{"compound": "Mg₄P₆N₁₂S (110) surface", "space_group": "I-43m", "method": "r2SCAN", "remark": "may be polar", "surface formation energy [J/m2]": 2.2}
{"compound": "BiCdSr₂As (010) surface", "space_group": "Cmc2₁", "method": "r2SCAN+rVV10", "surface formation energy [J/m2]": 0.7}
{"compound": "AlGaMgGeAs₄ (121) surface", "space_group": "I-4", "method": "r2SCAN", "surface formation energy [J/m2]": 0.8}
{"compound": "Nb₄As₃Se (0001) surface", "space_group": "P-6m2", "method": "PBEsol", "surface formation energy [J/m2]": 1.6}
{"compound": "Sn₂₃Hg₄ (110) surface", "space_group": "I-43m", "method": "r2SCAN+rVV10", "surface formation energy [J/m2]": 0.7}
{"compound": "Au2Zn3", "space_group": "Cmcm", "system": "(001) surface", "method": "r2SCAN+rVV10", "surface formation energy [J/m2]": 1.1}
{"compound": "MnCu₂Te₂ (0001) surface", "space_group": "R-3m", "method": "r2SCAN+rVV10", "surface formation energy [J/m2]": 0.2}
{"compound": "Nb₁₃Ge₃ (210) surface", "space_group": "Fm-3", "method": "r2SCAN", "surface formation energy [J/m2]": 2.3}